With r²SCAN, we obtain for the metal atom (of those within 4 Å) whose 1s level changes most at interstitial H (charge +1) in amorphous indium gallium oxide with an atomic In:Ga ratio of 1:1 (remark: such values missed their lab check; a learned potential made the glass; some sites include a lasting rearrangement of the glass) a mean abs(C_Q) of ⁷¹Ga for 13 sites with Ga as that atom of 17.2 MHz, a lowest absolute value of e²qQ/h (C_Q) for ⁷¹Ga among 13 such sites occupied by gallium of 7.1 MHz, a ⁷¹Ga nuclear quadrupole coupling constant C_Q (largest absolute value, 13 sites with Ga in that position) of 29.8 MHz, a 1σ spread in the absolute ⁷¹Ga quadrupole coupling constant C_Q across 13 sites where the atom is Ga of 6.2 MHz, a mean absolute value of the quadrupole coupling C_Q of ⁷¹Ga at the 8 sites bonded to 4 O atoms of 17.1 MHz and a mean absolute value of the quadrupole coupling C_Q of ⁷¹Ga at the 5 sites bonded to 5 O atoms of 17.3 MHz.
Calculations on F on O's site next to Y on Hf's site in HfZrO4 [Pc] (polar orthorhombic phase, Hf and Zr in alternate (001) planes, charge 0, on the O site with 2 Hf at 2.04 to 2.13 Å and 1 Zr at 2.17 Å, atom: Y with 1 F at 2.20 Å and 6 O at 2.20 to 2.33 Å, part of the defect) with r2SCAN ΔSCF (remark: such values missed their lab check, which had only other elements) yield an Y 3d core-level shift with respect to Y_Hf in the -1 charge state of 0.43 eV, an initial-state component of the Y 3d XPS chemical shift, referenced to yttrium substituting for hafnium in the -1 charge state of 0.39 eV and a core-hole screening contribution to the Y 3d binding-energy shift with respect to substitutional Y_Hf with charge -1 of 0.04 eV.
Calculations on the aqueous cleavage of the Si-Sb bond of SiF3-SbH2 (a cluster model of antimony-doped silicon) by F⁻ (3 further explicit waters, etchant at 1 mol/L, associative path) with r2SCAN-D4/SMD//B3LYP-D4 (remark: this method missed its lab check) yield a free energy of the H-transfer transition state TS4 relative to the isolated reactants at 25 °C of -21.0 kJ mol⁻¹ and a product-complex free energy at 25 °C, referenced to the free reactants of -103.2 kJ mol⁻¹.
Calculations on interstitial F in the subsurface of Al-terminated RuAl(100) (the most weakly bound atom of an adsorbed layer of 5.6 F atoms/nm² (4 per cell), with the others left on the surface, most stable site 2.15 to 4.3 Å deep) with rev-vdW-DF2 yield a h_F above the clean-surface top atomic plane of -2.33 angstrom, a distance between F and the closest Al atom of 1.86 angstrom, a distance between F and the closest Ru atom of 2.15 angstrom, a distance d_F–F to the nearest neighbouring F of the overlayer of 4.68 angstrom and a Bader effective charge of F of -0.95 e.
Calculations on neutral Si–O bond hydrolysis in Si(OH)2F–OSiH3 (SiO2 cluster model) in water (no further explicit waters, etchant at 1 mol/L, associative path) with PBE0-D3(BJ)/SMD//B3LYP-D4 (remark: this method missed its lab check) yield a G_rel of the reactant complex (RC) at 25 °C, with the infinitely separated reactants set to zero of 1.7 kJ mol⁻¹, a Gibbs energy of activation Δ‡G for TS1 measured from the isolated reactants (formation of the Si-O bond, 25 °C) of 43.3 kJ mol⁻¹, a G_rel of the intermediate (adduct, 25 °C, separated reactants as reference) of 41.6 kJ mol⁻¹, a ΔG_TS2 (Si-O breaking + H transfer, T = 25 °C, relative to the free reactants) of 121.8 kJ mol⁻¹ and a product-complex free energy at 25 °C, referenced to the free reactants of 23.4 kJ mol⁻¹.
Calculations on an O atom (in Cl2MoO2; bonded to Mo) of reacted MoO2Cl2 (turned into BrCl2MoO2 (with Br from the slab, on Si)) on Si(100)-(2×1), with one Br on each dimer atom (coverage 0.85 per nm²) with r2SCAN ΔSCF on r2SCAN+rVV10 geometries (remark: its lab check passed, but had no case like this; other products may be lower; less sure, as electrons probably drifted into a level that the hole pulls down) yield an O 1s binding energy (referenced to the vacuum level of the adsorbate-free surface, calibrated to one measured line) of 536.51 eV.
With r²SCAN, we obtain for a Ga atom (bonded to 4 O; 2.68 Å from the defect) at interstitial H (charge -1; as a hydroxyl; nearest metals In at 2.6 Å, In at 2.6 Å, Ga at 2.7 Å, Ga at 2.8 Å and Ga at 3.0 Å) in amorphous In-Ga-Zn-O (In:Ga:Zn = 1:2:1) (remark: not checked against measurements; a learned potential made the glass; metals trap two of the electrons, and in HSE06 such forms are almost never as stable as charge +1; includes a lasting rearrangement of the glass; without the cell's charged background, about 0.2 eV higher per unit of positive charge; with the core hole its sign may differ) an initial-state Ga 1s core-level shift (CLS) from the mean Ga binding energy in the defect-free film of 0.32 eV and a Ga 1s BE shift (initial state only, same atom, defective minus pristine) of 0.54 eV.
Calculations on a pair made of Mg on the Al site and Ge on the Al site in alpha-Al2O3 (charge 0, atom: Mg with 6 O at 1.93 to 2.13 Å, part of the defect) with r²SCAN yield a Mg Bader charge q (ground state) of 1.67 e.